monoclinic InGaAl2Sb4 (Cm), (010) surface, t_film = 6.6 Å by PBE+D3 => conduction band minimum below the vacuum level 4.56 eV
Ga$_2$AlN$_3$ (Imm2), (0 1 0) surface plane, 9.5 Å film by DFT (PBE) => conduction band minimum below the vacuum level 3.76 eV
BiSb$_3$Te$_6$ (Cm), 2D form, 2 layers by revPBE+D3(BJ) => conduction band minimum below the vacuum level 4.26 eV
3R-MoS$_2$, 2D form, 1 layer by DFT-LDA => conduction band minimum below the vacuum level 4.39 eV; vs measured: MoS2 (P63/mmc): electron affinity = 4 eV
GeBi2Te4 (R-3m), sheet, 2 layers by vdW-DF-C09 => conduction band minimum below the vacuum level 4.21 eV
Si, (1 1 1) surface plane, 12.6 Å film, hydrogen-capped by TPSS => conduction band minimum below the vacuum level 3.76 eV
rock-salt ScN (Fm$\bar{3}$m), (0 0 1) surface plane, 11.3 Å film by r2SCAN meta-GGA => conduction band minimum below the vacuum level 3.33 eV
RbBa$_2$PCl$_2$ (P$\bar{6}$m2), (11$\bar{2}$0) surface plane, 6.7 Å film by DFT (PBE) => conduction band minimum below the vacuum level 2.04 eV
Sn2SSe3 (Pc), sheet, 1 layer by rev-vdW-DF2 (remark: doubtful) => conduction band minimum below the vacuum level 5.40 eV
GeSe, 2D form by DFT (PBE) => conduction band minimum below the vacuum level 3.40 eV
BiSbSe$_2$Te, neutral Se on the Te site (SeTe) (next to 2 Bi and 4 Sb) in a sheet, 20-atom cell by DFT-LDA => conduction band minimum below the vacuum level 5.19 eV
InP, (1 1 0) surface plane, 12.5 Å film by DFT (PBEsol) => conduction band minimum below the vacuum level 4.11 eV; vs measured: electron affinity = 4.38 eV (single crystal, (110) face, photoelectric threshold minus gap)
rhombohedral GeBiSbTe4 (R3m), sheet, thickness 1 layer by r2SCAN+rVV10 (remark: doubtful) => conduction band minimum below the vacuum level 4.74 eV
GaS, sheet by HSE06@PBE => conduction band minimum below the vacuum level 3.34 eV
trigonal Cd2AsBr (P3m1), (11-20)-oriented surface, t_film = 8.3 Å by DFT (PBEsol) => conduction band minimum below the vacuum level 4.55 eV
MgO, (0 0 1) surface plane, 12.6 Å film by DFT (PBEsol) => conduction band minimum below the vacuum level 1.58 eV; vs measured: MgO (Fm-3m): electron affinity = 0.85 eV